α-cristobalite SiO2(101) with a single-silanol surface concentration of 4.9 × 10¹⁴ cm⁻², reaction O-H* + Si(OMe)4 + H2O → O-Si(OMe)3* + MeOH + H2O (first ligand exchange), in-plane supercell area of 1.63 nm² / HSE06-D3(BJ)//r2SCAN+rVV10 (remark: the saddle covers only part of the step) / calculated band gap of the thin slab at the transition state (surface states included) 6.24 eV
β-Si3N4(0001) with 6.0 × 10¹⁴ NH2/cm² and 6.0 × 10¹⁴ NH/cm², etch step (*N)2Si(OH)2 + HF(g) → (*N)SiF(OH)2 + *NH (HF breaking the Si-N back bond; once the site has reacted with 1 H2O; the site also has a dative bond to *NH2), simulation cell of 1.50 nm² / r2SCAN+rVV10 / calculated Eg of the thin slab before reaction, surface states included 3.82 eV / calculated thin-slab band gap including surface states at the transition state 3.83 eV